Calculated properties

According to HSE06 (partly with r2SCAN force constants) + T-matrix and Boltzmann transport, Ir_Ga in beta-Ga2O3 (No. 12) (octahedral Ga position, charge q = 0, defect density 1e20 cm⁻³) (remark: the same calculation in r2SCAN missed its lab check) has a mean defect-induced phonon scattering rate at 1.5 THz of 1.8 ns⁻¹, a mean defect-induced phonon scattering rate at 2 THz of 5.8 ns⁻¹, a mean defect-induced phonon scattering rate at 3 THz of 17 ns⁻¹, a mean defect-induced phonon scattering rate at 4 THz of 29 ns⁻¹ and a mean defect-induced phonon scattering rate at 6 THz of 31 ns⁻¹.

According to HSE06 (partly with r2SCAN force constants) + T-matrix and Boltzmann transport, Sr_Zn in ZnO (neutral point defects, number density 1·10²⁰ cm⁻³) (remark: the same calculation in r2SCAN missed its lab check) has a mean defect-induced phonon scattering rate at 1.5 THz of 16 ns⁻¹, a mean defect-induced phonon scattering rate at 2 THz of 120 ns⁻¹, a mean defect-induced phonon scattering rate at 3 THz of 49 ns⁻¹ and a mean defect-induced phonon scattering rate at 4 THz of 34 ns⁻¹.